F-terminated amorphous HfO2 (6.7 F nm⁻²), reaction [C4H9S]* + Ru(tmm)(CO)3 → [C4H9S]Ru(tmm)(CO)2* + CO (Ru(tmm)(CO)3 = tricarbonyl(trimethylenemethane)ruthenium) at a full inhibitor layer of butanethiol (bound by BuSH + F* → C4H9S* + HF; 4.2 per nm²), cell footprint 1.19 nm²
functional: HSE06-D3(BJ)//r2SCAN+rVV10
remark: not checked against measurements; an unconfirmed saddle; one patch of a glass that a learned potential made; the slab has a lower form
ETS − E(separated reactants): 1.65 eV
activation barrier from the adsorbed state: 2.33 eV

bare TiN(100), bis(ethylcyclopentadienyl)ruthenium adsorbed on a full inhibitor layer of pentanenitrile (bound by BuCN → C5H8N* + ½ H2; 2.8 per nm²), 1.78 nm² cell
functional: rev-vdW-DF2//r2SCAN+rVV10
remark: not checked against measurements
molecular adsorption energy (negative if bound): -0.77 eV